Computed values

- monoclinic Fe-Pt-Pd-Ni compound Fe$_2$Pt$_2$PdNi (Cm, #8), (010) surface plane, 5.7 Å film: HSE06 (remark: doubtful: it includes the strain energy of another functional's geometry) surface energy 1.86 J/m2
- rhombohedral Co-Pt-Al compound CoPt$_2$Al$_4$ (R-3m, #166), (0001) surface plane, 13.5 Å film: LDA surface energy 1.55 J/m2
- tetragonal CsK$_2$AsO$_4$ (I-42m, #121), (100) surface plane, 6.4 Å film: PBEsol surface energy 0.28 J/m2
- rock-salt ScSe (Fm-3m), (110) surface, 15.3 Å film: PET-MAD-S 1.6 (machine-learned potential) surface energy 0.94 J/m2
- orthorhombic Ti-W compound Ti$_3$W$_4$ (Fmm2, #42), (010) surface plane, 11.3 Å film: EAM (force field) surface energy 1.99 J/m2
- orthorhombic zirconium nickel silicide ZrNiSi (Imm2, #44), (100) surface plane, 9.8 Å film: r²SCAN surface energy 2.35 J/m2
- triclinic La-Ag-In compound La$_3$Ag$_3$In (P-1, #2), (010) surface plane, 11.2 Å film: PBEsol surface energy 0.80 J/m2
- tetragonal nickel hafnium germanide Ni$_2$HfGe$_2$ (P4/nmm, #129), (100) surface plane, 3.8 Å film: WC (remark: doubtful: it includes the strain energy of another functional's geometry) surface energy 1.61 J/m2
- monoclinic AgInSTe (Cc, #9), (010) surface plane, 4.3 Å film: r²SCAN surface energy 0.31 J/m2
- cubic ordered Mg$_{0.5}$Zn$_{0.5}$Ag (Fm-3m, #225), (110) surface plane, 11.3 Å film: BLYP (remark: doubtful: it includes the strain energy of another functional's geometry) surface energy 0.41 J/m2
- orthorhombic HgZnSeTe (Pmn2$_1$, #31), (100) surface plane, 6.4 Å film: TM (remark: doubtful: it includes the strain energy of another functional's geometry) surface energy 0.26 J/m2
- Pt5Ag (P4/mmm), (110) surface, 3.9 Å film: PBEsol surface energy 2.10 J/m2
- rhombohedral MgCd$_4$Se$_2$Te$_3$ (R3m, #160), (11-20) surface plane, 4.5 Å film: PET-MAD-S 1.6 (machine-learned potential) surface energy 0.27 J/m2
- Sc2SeS (R3m), (11-20) surface, 7.3 Å film: r²SCAN surface energy 1.16 J/m2
- rhombohedral V-W compound V$_4$W (R-3m, #166), (10-11) surface plane, 10.6 Å film: LDA (remark: doubtful: it includes the strain energy of another functional's geometry) surface energy 3.21 J/m2
- orthorhombic manganese cobalt silicide Mn$_5$Co$_6$Si (Immm, #71), (001) surface plane, 17.8 Å film: r²SCAN surface energy 2.69 J/m2
- monoclinic thallium copper hafnium sulfide Tl$_2$Cu$_2$HfS$_4$ (C2/m, #12), (010) surface plane, 3.7 Å film: r²SCAN surface energy 0.36 J/m2
- monoclinic Mo-Rh-Pt compound Mo$_2$Rh$_2$Pt$_5$ (C2/m, #12), (100) surface plane, 8.2 Å film: r²SCAN+SOC (remark: doubtful: it includes the strain energy of another functional's geometry) surface energy 2.29 J/m2
- tetragonal Y-Ag-Al compound Y$_4$AgAl$_3$ (P4/mmm, #123), (110) surface plane, 12.6 Å film: r²SCAN+SOC (remark: doubtful: it includes the strain energy of another functional's geometry) surface energy 1.15 J/m2
- hexagonal Ti-Fe-Al compound Ti$_2$FeAl$_3$ (P6$_3$/mmc, #194), (10-10) surface plane, 13.1 Å film: r²SCAN (remark: doubtful: it includes the strain energy of another functional's geometry) surface energy 1.71 J/m2
- trigonal KMnSbI$_6$ (P312, #149), (11-20) surface plane, 3.8 Å film: r²SCAN (remark: doubtful: a label or description may not fit the structure that was computed) surface energy 0.12 J/m2
- Y4PdNi (C2/c), (001) surface, 5.1 Å film: PET-OMat-S (machine-learned potential) surface energy 0.82 J/m2
- tetragonal iron hafnium fluoride Fe$_2$HfF$_8$ (I-42m, #121), (110) surface plane, 3.5 Å film: PET-OMat-S (machine-learned potential) surface energy 0.76 J/m2
- TiPdZnAl (F-43m), (110) surface, 4.4 Å film: HSE06 (remark: doubtful: it includes the strain energy of another functional's geometry) surface energy 1.49 J/m2
- Hf3PdNi2Al3 (P-62m), (10-10) surface, 18.0 Å film: PET-OMat-S (machine-learned potential) surface energy 2.04 J/m2
- orthorhombic Ti-Co-Al compound TiCo$_6$Al$_5$ (Cmmm, #65), (010) surface plane, 6.0 Å film: HSE06 (remark: doubtful: it includes the strain energy of another functional's geometry) surface energy 2.32 J/m2
- orthorhombic La-Pd-Au compound LaPd$_2$Au (Pmma, #51), (001) surface plane, 13.7 Å film: SOGGA (remark: doubtful: it includes the strain energy of another functional's geometry) surface energy 1.13 J/m2
- orthorhombic Pt-Zn compound PtZn$_3$ (Pmmn, #59), (100) surface plane, 8.7 Å film: PBEsol surface energy 1.16 J/m2
- tetragonal Sc-Mn-Pt compound ScMnPt$_2$ (I4/mmm, #139), (100) surface plane, 4.1 Å film: TM (remark: doubtful: it includes the strain energy of another functional's geometry) surface energy 1.92 J/m2
- orthorhombic B$_2$NP (Pmn2$_1$, #31), (100) surface plane, 4.3 Å film: MS0 (remark: doubtful: it includes the strain energy of another functional's geometry) surface energy 0.77 J/m2
- tetragonal Fe-Co-Ni compound Fe$_3$Co$_2$Ni (P4mm, #99), (110) surface plane, 5.2 Å film: PBEsol surface energy 2.77 J/m2
- hexagonal scandium iron silicide Sc$_2$Fe$_3$Si (P6$_3$/mmc, #194), (10-10) surface plane, 8.5 Å film: PBEsol surface energy 2.34 J/m2